{"compound": "substrate-free HfO2 film 6 cation layers thick, cut parallel to the (101) plane of the tetragonal P42/nmc crystal", "system": "Miller indices based on a 3.6 × 3.6 × 5.2 Å unit cell, unpassivated, 1 Mg_Hf + 1 V_O per 45 Å² cell, Mg in the first subsurface cation layer", "method": "r²SCAN on r²SCAN+rVV10 geometries", "remark": "not checked against measurements; the doped film is only metastable", "solution energy (taking up rock-salt MgO and giving off monoclinic HfO2) [eV per Mg]": 0.354, "vacuum-level step change ΔΔE_vac (doped minus undoped, dopant side minus opposite side) [eV]": -0.68}